## Mg1 Po1 (space group P6$_{3}$mc), type: NiAs
the relaxation of a second structure type (r²SCAN) results
volume change on transformation to the NiAs-type structure: -21.8 %
theoretical Kohn–Sham gap of the NiAs-type polymorph relative to the original structure: -0.85 eV